Computed values

Calculations on decomposition of adsorbed CH₃CH₂C(O)CCHCCHCH to adsorbed CH₃CH₂C(O)CCHC and adsorbed C₂H₂ on the Mo(110) surface with harmonic transition-state theory on optB88-vdW//rev-vdW-DF2 (remark: the same calculation in rev-vdW-DF2 missed its lab check on barriers; the barrier may be too low, as DFT didn't follow the whole path) yield a log10 k_fwd (s⁻¹) at 200 °C of 6.8, a log10 k_fwd (s⁻¹) at 300 °C of 7.9, a log10 k_fwd (s⁻¹) at 400 °C of 8.7 and a log10 of the reverse reaction rate per site in s⁻¹ at unit coverages and 300 °C of 2.3.